Calculated properties

Crystal & Space group & Case & Theory & Result \\
\hline
(10-11)-oriented Th2Zn17-type Y$_2$Fe$_{17}$ surface & - & - & r2SCAN meta-GGA & work function 3.8 eV \\
Cu$_2$CdGeSe$_2$S$_2$ & C2, #5 & - & r2SCAN meta-GGA & electron-phonon coupling λ with 0.1 holes per atom in r2SCAN 0.28; logarithmic mean energy of the phonons that couple with 0.1 holes per atom in r2SCAN 12.5 meV; superconducting temperature by anisotropic theory with 0.1 holes per atom in r2SCAN 0.0 K; superconducting temperature with 0.1 holes per atom in r2SCAN 0.0 K \\
CdBeS$_2$ (cadmium beryllium sulfide) & I-42d, #122 & - & HSE06 hybrid DFT & calculated band gap 3.5 eV \\
Pb3Ti2O7 & Cmc21 & - & r2SCAN meta-GGA & volume 14 Å³ per atom \\
CuIn$_5$S$_8$ (copper indium sulfide) & P-42m, #111 & - & r2SCAN meta-GGA & bulk modulus 36 GPa \\
Ca-Ni-Cu compound Ca$_2$Ni$_2$Cu & Cmce, #64 & (021) surface plane, non-spin-polarized & r²SCAN+rVV10 & work function 2.6 eV \\
In3AsTe6 & P-1 & (001) surface & r²SCAN+rVV10 & ionization potential 5.3 eV \\
La2ZnFeO6 & R-3 & gap: G0W0, wavelength: 248, period: 100, width: 30, height: 150 & Meep, on r²SCAN with the gap of VASP's G₀W₀@r²SCAN & wire-grid extinction ratio at 248 nm 16.8 dB; wire-grid transmittance at 248 nm 50 % \\
NiIr$_3$O$_6$ (nickel iridium oxide) & P2/m, #10 & - & r2SCAN meta-GGA & bulk modulus 235 GPa \\
Fe-Rh compound Fe$_3$Rh$_5$ & Cmmm, #65 & - & r2SCAN meta-GGA & volume 14 Å³ per atom \\
Zr-Ti-Ga compound ZrTi$_2$Ga$_4$ & I4/mmm, #139 & - & isotropic Eliashberg theory in r²SCAN & superconducting temperature by isotropic Eliashberg theory in r2SCAN, with any correction for spin-orbit coupling 0.6 K \\
defect chalcopyrite CdAl2S4 & I-4 & (100) surface & r²SCAN+rVV10 & ionization potential 6.7 eV \\
PdIr$_2$F$_9$ (palladium iridium fluoride) & P-1, #2 & - & HSE06 hybrid DFT & calculated band gap 0.6 eV \\
In$_4$Bi$_3$As (indium bismuth arsenide) & Pm-3m, #221 & - & r²SCAN+rVV10 & volume 28 Å³ per atom \\
ordered Mg$_{0.25}$Hg$_{0.75}$S & P-43m, #215 & - & AMSET without the carriers' screening of phonons (r²SCAN's bands fitted to HSE06's, with spin-orbit coupling) & share of polar phonons in the pure crystal's scattering of holes at 900 K 93 %; ratio of the best axis's peak power factor with holes at 900 K by AMSET to the worst axis's at that doping 1.0; peak power factor with holes at 900 K by AMSET along the best axis 14.7 μW/(cm K²); conductivity with 10¹⁹ holes per cm³ at 900 K by AMSET 5 S/cm; mobility with 10¹⁹ holes per cm³ at 900 K by AMSET 3 cm²/(V s) \\
ordered CdTe$_{0.8}$S$_{0.2}$ & R3m, #160 & - & HSE06 hybrid DFT & calculated band gap 1.1 eV \\